| Crystal | Space group | Method | Result |
|---|---|---|---|
| CuIr2 | P-3m1 | HSE06 | C13 144.4 GPa; C33 448.9 GPa; C44 93.72 GPa; polycrystalline Poisson's ratio ν (Hill average) 0.287; aggregate compressional wave velocity VP 5.052 km s⁻¹; vt (polycrystal) 2.762 km s⁻¹ |
| tetragonal ZrTaRu | I4mm, tetragonal | PBEsol | C13 142.2 GPa; C33 270.1 GPa; C44 99.48 GPa; intraband plasma frequency ωp (isotropic average) 4.668 eV; ωp (basal plane) 5.110 eV; Drude plasma energy ħω_p along the c axis 3.623 eV |